Task: estimate the DFT-HSE06 result for Ba on Hf's site next to Ta on Hf's site in monoclinic HfO2 (P21/c) (charge -2, spin 1/2, about C1 symmetry, nucleus: Ba with 7 O at 2.36 to 2.59 Å, part of the defect, 3.35 Å from the atom with the most spin) (remark: the isotropic part lacks core polarization).
Answer: principal ¹³⁷Ba hyperfine value (smallest in size) -1.86 MHz, principal ¹³⁷Ba hyperfine value (middle in size) -3.01 MHz and principal ¹³⁷Ba hyperfine value (largest in size) -3.22 MHz